Simulation summary

At the DFT-r2SCAN level, an O atom (bonded to 2 In and 1 Zn; 3.43 Å from the defect) at interstitial H (charge +1; as a hydroxyl; nearest metals In at 2.6 Å, Zn at 2.6 Å, In at 2.6 Å, Ga at 2.7 Å and Zn at 2.9 Å) in a-InGaZnO4 cooled at a rate of 3 × 10¹² K/s (remark: such values missed their lab check; a learned potential made the glass; includes a lasting rearrangement of the glass) shows a nuclear quadrupole coupling constant C_Q of ¹⁷O of 4.76 MHz and an EFG asymmetry parameter η of 0.69.